First-principles data

formula	symmetry	system	theory	remark	result
MoTaAgS₄	P2/m, #10	-	r²SCAN+rVV10	-	formation energy -0.94 eV/atom
AgIrMn₂ (001)	P4/mmm, #123	slab: large	RPBE	relaxed again to a volume 8% larger than its try's	adsorption energy of H by RPBE -0.26 eV; adsorption energy of N by RPBE -0.96 eV; adsorption energy of H less that of N by RPBE 0.70 eV
SnTi₂O₅ (010)	Cmcm, #63	-	r2SCAN	-	surface energy 0.11 J/m2
Sc₃NaO₅ (100)	C2/m, #12	-	r²SCAN+rVV10	-	ionization energy 5.58 eV
rock-salt SnTe	Fm-3m	(100) surface	r²SCAN+rVV10	-	surface energy 0.35 J/m2
Lu₃As₅O₁₂	R3, #146	-	HSE06	-	net magnetic moment 0.00 μB/atom
Pd31Se6	Cmm2	-	r²SCAN+rVV10	the magnetic order is undecided	net magnetic moment 0.08 μB/atom
LuGe₇Te₂ (0001)	P3̄m1, #164	-	r2SCAN	-	surface energy 0.04 J/m2